crystal	symmetry	case	theory	result
Mg2ZnO3	P-3m1	-1% biaxial strain in the (11-20) plane	optB88-vdW	calculated band gap 3.14 eV
trigonal TiW<sub>2</sub>CN<sub>2</sub>	P3m1	pressure: 2 GPa	SCAN	density of states within about 0.4 eV of the Fermi level 0.475 states/eV per atom